r2SCAN on r2SCAN+rVV10 geometries predicts that a surface Ge atom (bonded to O and 2 Ge, and to O of the adsorbate; 1.6 Å below the adsorbate-free surface's top heavy atom) beside reacted RuO4 (turned into HO4Ru (with H from the slab, on Ge)) on (2×1)-reconstructed Ge(100) surface with one Ge–OH and one Ge–H per dimer, all Ge–OH on the same side of the row (at a coverage of 0.78/nm²) (remark: other products may be lower) has an initial-state Bader charge of Ge (no core hole) of 1.19 e and a Q_Bader of Ge (final state, incl. core-hole charge) of 1.11 e.

r2SCAN on r2SCAN+rVV10 geometries predicts that a surface Ge atom (bonded to Si and 2 Ge, and to O of the adsorbate; 3.3 Å below the adsorbate-free surface's top heavy atom) beside reacted O2 (split into O (on Si) and O (on Ge and Si)) on adsorbate-free (100) surface of Si0.5Ge0.5 with p(2×2)-ordered tilted dimers (at a coverage of 0.82/nm²) (remark: one random arrangement of the alloy; other products may be lower) has an initial-state Bader charge of Ge (no core hole) of 0.28 e and a Q_Bader of Ge (final state, incl. core-hole charge) of 0.00 e.

r²SCAN predicts that Ge_Zr in a-Cu50Zr50 (site-averaged) (remark: a learned potential made the glass) has a QTAIM charge of Ge of -0.81 e, a VB(Ge) of 21.0 Å³, an atomic magnetic moment of Ge of 0 Bohr magnetons and a shortest Ge–X distance (X = any atom) of 2.57 angstrom.

r²SCAN predicts that Ge interstitial in a-TaC (largest interstitial voids as initial sites, relaxed, arithmetic mean over sites) (remark: a learned potential made the glass) has a Bader charge of Ge at rest of -0.05 e, a V_Bader(Ge) at the energy minimum of 16.0 Å³, a magnetic moment of Ge at rest of 0 Bohr magnetons and a shortest interatomic distance from Ge after relaxation of 2.08 angstrom.

r²SCAN predicts that Ge on Hf's site in amorphous Hf41Si11N48 (mean over sites) (remark: a learned potential made the glass) has a QTAIM charge of Ge of 0.56 e, a VB(Ge) of 16.3 Å³, an atomic magnetic moment of Ge of 0 Bohr magnetons and a shortest Ge–X distance (X = any atom) of 1.93 angstrom.

r²SCAN predicts that an extra Ge atom in organosilicate glass (SiCOH) with one methyl group to each Si (charge 0, mean over cells) (remark: the glass is a bond-switching model) has a QTAIM charge of Ge at the start of migration of 1.25 e, a net magnetic moment (spin) before the hop of 0.0 Bohr magnetons, a first-neighbor distance of Ge at the starting point of the migration path of 1.55 angstrom and a distortion energy of the amorphous matrix in the initial state of migration of 8.21 eV.